{"compound": "W2Ta2Ge3Si5", "space_group": "Pm, No. 6", "method": "PBEsol", "volume per atom [Å³/atom]": 14}
{"compound": "In4Al2N3Sb3", "space_group": "Cm, No. 8", "method": "PBE", "volume per atom [Å³/atom]": 22}